Sb2SSe2, atomically thin sheet, two layers, turned 180°, Se over S by r2SCAN+D4 -> binding energy per unit area between the two layers 0.251 J m⁻²
GaTeSiAs, atomically thin sheet, two layers, parallel, Te over Si by PBEsol+D3(BJ) -> binding energy per unit area between the two layers 0.574 J m⁻²
scandium(III) selenide (Sc2Se3), atomically thin sheet, two layers, parallel, Se over a deeper Se by r2SCAN+D3(BJ) -> binding energy per unit area between the two layers 0.319 J m⁻²
Pb2Bi2S5, atomically thin sheet, two layers, turned 180°, S over a deeper S by rev-vdW-DF2 -> binding energy per unit area between the two layers 0.284 J m⁻²
SiS2, sheet, two layers, parallel, S over S by rVV10 -> binding energy per unit area between the two layers 0.241 J m⁻²
GaAlSeS, sheet, two layers, turned 180°, Se over Se by PET-MAD-S 1.6+D3(BJ) (machine-learned potential) -> binding energy per unit area between the two layers 0.304 J m⁻²
boron monoselenide (BSe), atomically thin sheet, two layers, parallel, Se over B by DFT (LDA) -> binding energy per unit area between the two layers 0.116 J m⁻²
germanium phosphide (GeP), atomically thin sheet, two layers, turned 180°, P over Ge by DFT (LDA) -> binding energy per unit area between the two layers 0.245 J m⁻²
CaTlSCl, sheet, two layers, parallel, Tl over Cl by rev-vdW-DF2 -> binding energy per unit area between the two layers 0.112 J m⁻²
SnAt2, atomically thin sheet, two layers, parallel, At over At by rVV10 -> binding energy per unit area between the two layers 0.188 J m⁻²
Ag2BrI, atomically thin sheet, two layers, turned 180°, I over a hollow by PET-MAD-S 1.6+D3(BJ) (machine-learned potential) -> binding energy per unit area between the two layers 0.237 J m⁻²
VSe2H, atomically thin sheet, two layers, turned 180°, Se over Se by r2SCAN+D3(BJ) -> binding energy per unit area between the two layers 0.331 J m⁻²
In2O, sheet, two layers, turned 180°, In over In by r2SCAN+D3(BJ) (remark: doubtful) -> binding energy per unit area between the two layers 0.447 J m⁻²
Ga2TeSe, atomically thin sheet, two layers, parallel, Se over a hollow by PBEsol+D3(BJ) -> binding energy per unit area between the two layers 0.479 J m⁻²
silicon phosphide (SiP), atomically thin sheet, two layers, parallel, P over P by PET-OMat-S+D3(BJ) (machine-learned potential) -> binding energy per unit area between the two layers 0.218 J m⁻²
Po2Bi2S, atomically thin sheet, two layers, parallel, Po over Bi by r2SCAN+D4 -> binding energy per unit area between the two layers 0.266 J m⁻²
Sb2S2Te, sheet, two layers, parallel, S over Sb by rev-vdW-DF2 -> binding energy per unit area between the two layers 0.287 J m⁻²
InGaSe2, atomically thin sheet, two layers, parallel, Se over Se by MACE-MPA-0+D3(BJ) (machine-learned potential) -> binding energy per unit area between the two layers 0.160 J m⁻²
NbS2H, sheet, two layers, parallel, S over S by rev-vdW-DF2 -> binding energy per unit area between the two layers 0.223 J m⁻²
PbAt2, atomically thin sheet, two layers, parallel, At over a deeper At by rVV10 -> binding energy per unit area between the two layers 0.281 J m⁻²
In2SeS, sheet, two layers, parallel, S over Se by rev-vdW-DF2 -> binding energy per unit area between the two layers 0.152 J m⁻²
HfSSe, sheet, two layers, turned 180°, Se over S by DFT (LDA) -> binding energy per unit area between the two layers 0.102 J m⁻²